Task: estimate the HSE06-D3(BJ)//r2SCAN+rVV10 result for the reaction O-H* + Zr(OMe)4 → O-Zr(OMe)3* + MeOH (first ligand exchange) on hydroxylated α-Al$_2$O$_3$(0001) surface with 15.3 nm⁻² of bridging OH (1.37 nm² surface cell).
Answer: computed E$_{LUMO}$ − E$_{HOMO}$ of the thin slab before the step (surface states counted) 5.65 eV, E$_{HOMO}$ − E$_{vac}$ of the slab before the reaction step -6.32 eV, lowest unoccupied eigenvalue of the slab prior to the step (E$_{vac}$ = 0) -0.67 eV, computed thin-slab band gap including surface states at the transition state 5.59 eV, computed thin-slab band gap including surface states after the reaction and removal of any gaseous product 5.82 eV and slab HOMO energy vs. vacuum after reaction (any gas-phase product removed) -6.76 eV

Q: What does HSE06-D3(BJ)//r2SCAN+rVV10 give for the reaction O-GeI3* + H → O-GeI2* + HI (ligand's removal by a hydrogen atom; following O-H* + GeI4 → O-GeI3* + HI; the grafted Ge is bonded to one O of the surface) on α-cristobalite SiO2(101) with 4.9 single silanols per nm² (1.63 nm² cell)?
A: The computed E$_{LUMO}$ − E$_{HOMO}$ of the thin slab before the step (surface states counted) is 3.88 eV, the E$_{HOMO}$ − E$_{vac}$ of the slab before the reaction step is -7.61 eV, the lowest unoccupied eigenvalue of the slab prior to the step (E$_{vac}$ = 0) is -3.73 eV, the computed thin-slab band gap including surface states after the reaction and removal of any gaseous product is 1.70 eV, the slab HOMO energy vs. vacuum after reaction (any gas-phase product removed) is -6.72 eV and the lowest unoccupied energy level of the product slab with respect to vacuum, without any gaseous by-product is -5.02 eV.

Task: estimate the HSE06-D3(BJ)//r2SCAN+rVV10 result for the etch step (*Ge)2(*GeH)GeH + F2(g) → (*Ge)(*GeH)GeHF + *GeF (F2 breaking the Ge-Ge back bond) on H-terminated Ge(100)-(2×1) (one H per dimer atom) (1.28 nm² supercell) (remark: its k-points omit Γ, so the gap may be too wide).
Answer: computed thin-slab energy gap before the reaction step, taking surface states into account 1.75 eV, E$_{HOMO}$ − E$_{vac}$ of the slab before reaction -5.11 eV, vacuum-referenced lowest unoccupied eigenvalue of the slab prior to the step -3.36 eV, computed thin-slab band gap including surface states after the reaction step and removal of any gaseous product 1.80 eV, slab HOMO energy vs. vacuum after reaction, with any gas-phase product removed -5.50 eV and vacuum-aligned lowest unoccupied level of the product slab, free of gaseous products -3.69 eV

Q: What does HSE06-D3(BJ)//r2SCAN+rVV10 give for the reaction O-H* + (O)2SiCl2* → (O)3SiCl* + HCl (later ligand exchange; following O-H* + SiCl4 → O-SiCl3* + HCl and then O-H* + O-SiCl3* → (O)2SiCl2* + HCl; the grafted Si is bonded to three O of the surface) on hydroxylated HfO$_2$(001) of the monoclinic phase, with 7.6 bridging OH groups per nm² (1.06 nm² surface cell)?
A: The computed E$_{LUMO}$ − E$_{HOMO}$ of the thin slab before the step (surface states counted) is 5.59 eV, the E$_{HOMO}$ − E$_{vac}$ of the slab before the reaction step is -8.12 eV, the lowest unoccupied eigenvalue of the slab prior to the step (E$_{vac}$ = 0) is -2.53 eV, the computed thin-slab band gap including surface states after the reaction and removal of any gaseous product is 5.47 eV, the slab HOMO energy vs. vacuum after reaction (any gas-phase product removed) is -7.72 eV and the lowest unoccupied energy level of the product slab with respect to vacuum, without any gaseous by-product is -2.25 eV.

Task: estimate the HSE06-D3(BJ)//r2SCAN+rVV10 result for the reaction N-H* + Y(MeCp)3 → N-Y(MeCp)2* + MeCpH (first ligand exchange) on β-Si3N4(0001) with 6.0 NH2 and 6.0 NH per nm² (1.50 nm² cell).
Answer: computed E$_{LUMO}$ − E$_{HOMO}$ of the thin slab before the step (surface states counted) 4.14 eV, E$_{HOMO}$ − E$_{vac}$ of the slab before the reaction step -4.87 eV, lowest unoccupied eigenvalue of the slab prior to the step (E$_{vac}$ = 0) -0.73 eV, computed thin-slab band gap including surface states at the transition state 3.34 eV, computed thin-slab band gap including surface states after the reaction and removal of any gaseous product 3.48 eV and slab HOMO energy vs. vacuum after reaction (any gas-phase product removed) -4.86 eV

Q: What does HSE06-D3(BJ)//r2SCAN+rVV10 give for the reaction Si-H* + SiH2(NEt2)2 → Si-NEt2* + SiH3(NEt2) (ligand's swap with surface hydrogen) on Si(100)-(2×1), with one H on each dimer atom (1.18 nm² cell) (remark: its k-points omit Γ, so the gap may be too wide)?
A: The computed E$_{LUMO}$ − E$_{HOMO}$ of the thin slab before the step (surface states counted) is 2.12 eV, the E$_{HOMO}$ − E$_{vac}$ of the slab before the reaction step is -5.50 eV, the lowest unoccupied eigenvalue of the slab prior to the step (E$_{vac}$ = 0) is -3.38 eV, the computed thin-slab band gap including surface states after the reaction and removal of any gaseous product is 2.07 eV, the slab HOMO energy vs. vacuum after reaction (any gas-phase product removed) is -5.14 eV and the lowest unoccupied energy level of the product slab with respect to vacuum, without any gaseous by-product is -3.07 eV.